{"formula": "molybdenum (Mo)", "sg": "Im-3m, no. 229", "case": "(100) cleavage with Al replacing Mo atoms at the fracture plane, 2.52 Al per nm² or 1 per 4 primitive cells of the plane, neutral cell, cut between atomic planes 1.58 Å apart", "xc": "PBEsol on rescaled r²SCAN geometries", "remark": "the same calculation in r2SCAN missed its lab check; may be of another magnetic state", "change in the relaxed work of separation per Al atom (its segregation energy from the crystal to the new surface, negative if it embrittles) [eV]": -1.34, "relative change in the relaxed work of separation (from the pure crystal's) [%]": -7.7}